DFT results

ZrSi2O6 (C222), -3% equibiaxial strain in (100); DFT (PBEsol); average volume per atom: 17 Å³/atom